Computed values

At the hybrid DFT (HSE06) level, Ca2SnSe4 (Pbam) shows a theoretical band gap of 0.91 eV.
According to hybrid DFT (HSE06), Sc5SeS5 (100) (C2/m) (10.9 Å slab) has a theoretical band gap of 0.00 eV.